Simulation summary

compound & system & functional & remark & adsorption energy E$_{ads}$ (negative = bound) [eV] & E$_{ads}$ − E$_{ads}$(clean surface), positive if weaker [eV] \\
\hline
Ir(acac)3(ads) on Ir(211) at a precoverage of 2.2 B nm⁻² & 1.82 nm² cell, acac: acetylacetonate & r2SCAN+rVV10//rev-vdW-DF2 & the same calculation in rev-vdW-DF2 missed its lab check on clean surfaces & -3.72 & 0.27 \\